DFT results

compound, space group, system, method, remark, result, measured
Al₂Mo₃C, "P4₁32, cubic", "copper dopant on a molybdenum site, site fraction 1/12", DFT-LDA, doubtful: it includes the strain energy of another functional's geometry, substitution energy 0.87 eV, -
hcp Ag, -, -, optPBE-vdW, -, density of electronic states g(E) within roughly 0.4 eV on either side of the Fermi level 0.275 states/eV per atom, -
ordered Hf₀.₅Zr₀.₅WC₂, "C2/m, monoclinic", "neutral antisite zirconium on the tungsten sublattice, 32-atom simulation cell", r2SCAN meta-GGA, -, density of electronic states g(E) within roughly 0.4 eV on either side of the Fermi level 0.283 states/eV per atom, -
RbInMo2O8, P-3m1, "neutral Rb interstitial, 36-atom cell", DFT-LDA, -, total spin magnetic moment of the cell 0.944 Bohr magnetons; largest local magnetic moment (spin contribution) 0.100 Bohr magnetons, -
FeLa(112̄0) surface, "R3̄m, rhombohedral", film thickness 5.9 Å, GGA-PBEsol, -, magnetization M 0.42 μ_B/atom, -
BiAgSrSe₃, "P2₁/m, monoclinic", -, r2SCAN+D3(BJ), -, cell volume per atom 26.9 A^3/atom, -
CdS(112̄0) surface, "R3m, rhombohedral", film thickness 6.2 Å, r2SCAN meta-GGA, -, calculated lowest direct bandgap 2.301 eV, "bulk CdS (greenockite, P63mc): band gap = 2.4 eV"
RuLiF₆, "P312, trigonal", -, MS-B86bl, -, largest local magnetic moment (spin contribution) 2.129 Bohr magnetons, -
InPt₂Sc₃(101) surface, "P4/mmm, tetragonal", film thickness 12.6 Å, SG4, -, density of electronic states g(E) within roughly 0.2 eV on either side of the Fermi level 0.647 states/eV per atom, -
PtSiS, -, "(100)-oriented slab, ca. 9 Å thick, outermost sulfur exchanged for selenium", HSE06 hybrid DFT, -, ionization potential 5.19 eV, -
AlNbO4, P2, -, r2SCAN+D3(BJ), -, calculated maximum gap around the Fermi energy 3.857 eV; calculated ε(lowest unoccupied) − ε(highest occupied) 3.857 eV, -
Sn₃Rh₂RuMg₃, "P6̄2m, hexagonal", "neutral missing magnesium atom, 27-atom simulation cell", BEEF-vdW, -, density of electronic states g(E) within roughly 0.4 eV on either side of the Fermi level 0.532 states/eV per atom, -
ScCuGa2, Cmcm, "Au substituting for Cu, 1 in 8", PET-OMAD-S (machine-learned potential), -, substitution energy -0.41 eV, -
Nb₂FeO₆(001) surface, "C2/m, monoclinic", film thickness 17.9 Å, LDA+U, -, largest local magnetic moment (spin contribution) 3.693 Bohr magnetons, -
Sr₂Ba₂O₃, "Cmm2, orthorhombic", -, evGW@r2SCAN, -, calculated band-gap energy 0.76 eV, -
AuMgBa(101) surface, "P4/nmm, tetragonal", film thickness 7.9 Å, GGA-PBEsol, -, work function φ 3.35 eV, -